formula, space group, system, theory, remark, result
adlayer of ZrCp on Al-terminated D023-ZrAl3(110), -, lateral cell area: 1.47 nm², rev-vdW-DF2, -, "work function at an adsorbate density of 0.7 nm⁻² 4.12 eV; mean Bader partial charge summed over each adsorbate, at 0.7 adsorbates per square nanometer 0.65 e; work function at an adsorbate density of 1.4 nm⁻² 4.09 eV; mean Bader partial charge summed over each adsorbate, at 1.4 adsorbates per square nanometer 0.64 e; work function at an adsorbate density of 2.0 nm⁻² 4.04 eV; mean Bader partial charge summed over each adsorbate, at 2.0 adsorbates per square nanometer 0.61 e"
MoSi2, I4/mmm, "freestanding 2.94-nm-thick (110)-oriented thin film, slab of 13 atomic layers, ordered N adlayer (5.6 atoms/nm²) on the top surface", RPBE on rescaled r2SCAN geometries, this method missed its lab check on elements' work functions, WF (avg. of top and bottom faces) 4.39 eV
an adlayer of atomic Si on Rh(100), -, 1.16 nm² cell, rev-vdW-DF2, -, "work function at an adsorbate density of 0.9 nm⁻² 5.32 eV; mean Bader partial charge summed over each adsorbate, at 0.9 adsorbates per square nanometer 0.76 e; work function at an adsorbate density of 2.6 nm⁻² 5.20 eV; mean Bader partial charge summed over each adsorbate, at 2.6 adsorbates per square nanometer 0.75 e; work function at an adsorbate density of 5.2 nm⁻² 4.89 eV; mean Bader partial charge summed over each adsorbate, at 5.2 adsorbates per square nanometer 0.76 e"
AlPt, P2_13, "freestanding 0.73-nm-thick (100)-oriented thin film, 6-atomic-layer slab, both surfaces Al/Pt-terminated and cut 0.92 Å above the next Al/Pt layer, ordered F adlayer on the top surface at 4.2 atoms/nm²", PBEsol on rescaled r2SCAN geometries, this method missed its lab check on elements' work functions, WF (avg. of top and bottom faces) 5.59 eV
NiSi, Pnma, "freestanding 1.17-nm-thick (010)-oriented thin film, slab of 7 atomic layers, ordered Cl adlayer (3.5 atoms/nm²) on the top surface", DFT-r2SCAN, this method missed its lab check on elements' work functions, WF (avg. of top and bottom faces) 4.97 eV
TaP, I4_1md, "freestanding 1.14-nm-thick (001)-oriented thin film, thickness: 8 atomic layers, termination: asymmetric (Ta on top), adsorbate: Cl (ordered, top side only), coverage: 9 atoms/nm²", RPBE on rescaled r2SCAN geometries, this method missed its lab check on elements' work functions, WF (avg. of top and bottom faces) 5.11 eV
ScAl2, Fd-3m, "isolated [110] nanowire with a diameter of 0.8 nm, made, 15 atoms per unit cell, composition Al10Sc5", DFT-r2SCAN, "this method missed its lab check on elements' work functions; magnetic here, unlike the bulk, perhaps spuriously", electron work function 3.62 eV
"Pd(111) surface carrying 15.3 adsorbed fluorine atoms per nm², with no termination before adsorption", -, A = 0.79 nm² per surface cell, r2SCAN+rVV10, "a rebuilt layer, which a real surface needn't reach; its electronic state is in doubt; r2SCAN+rVV10's magnetism here may be an artefact; this method missed its lab check on level shifts", φ 6.71 eV; ΔWF vs. unmodified surface 1.45 eV
CoSi2, Fm-3m, "freestanding 1.13-nm-thick (110)-oriented thin film, slab of 6 atomic layers, ordered Cl adlayer (5 atoms/nm²) on the top surface", RPBE on rescaled r2SCAN geometries, this method missed its lab check on elements' work functions, WF (avg. of top and bottom faces) 4.80 eV
"O adatoms on Al/Cu-terminated η2-CuAl(001), axes b < c < a", -, lateral cell area: 1.23 nm², rev-vdW-DF2, -, "work function at an adsorbate density of 0.8 nm⁻² 4.38 eV; mean Bader partial charge summed over each adsorbate, at 0.8 adsorbates per square nanometer -1.62 e"
"initially bare TiN(100), after adsorbing 2.8 I per nm²", -, 0.71 nm² cell, rev-vdW-DF2//r2SCAN+rVV10, -, φ 5.51 eV; ΔWF vs. unmodified surface 2.32 eV
Ta2N, P-3m1, "freestanding 1.78-nm-thick (10-10)-oriented thin film, 20-layer slab, Ta-terminated on both sides, outermost Ta–Ta interlayer spacing 0.89 Å before relaxation", PBEsol on rescaled r2SCAN geometries, this method missed its lab check on elements' work functions, electron work function 4.30 eV
"initially bare Au(111), after adsorbing 6.9 F per nm²", -, 0.87 nm² cell, RPBE//r2SCAN+rVV10, "a rebuilt layer, which a real surface needn't reach; r2SCAN+rVV10 missed its lab check on level shifts", φ 6.49 eV; ΔWF vs. unmodified surface 1.50 eV
CH3C-covered Al-terminated Ni2Al3(10-11), -, lateral cell area: 1.21 nm², rev-vdW-DF2, the surface itself rearranges, "work function at an adsorbate density of 9.1 nm⁻² 3.95 eV; mean Bader partial charge summed over each adsorbate, at 9.1 adsorbates per square nanometer -1.98 e"
Co, P63/mmc, "free-standing 1.34 nm diameter [0001] nanowire, 54 atoms per repeat", DFT-PBEsol, this method missed its lab check on elements' work functions, electron work function 4.61 eV